Simulation summary

* (110)-oriented La$_{2}$Fe$_{2}$P$_{2}$N surface (C2/m, monoclinic), 10.4 Å thick: rMS-RPBEl average DOS within approximately ±0.2 eV of the Fermi level 0.661 states/eV per atom
* Fe2Pd8Au (C2/m), (100) surface, 13.2 Å film: r2SCAN average DOS within approximately ±0.2 eV of the Fermi level 0.576 states/eV per atom, largest local magnetic moment (spin contribution) 3.638 μ_B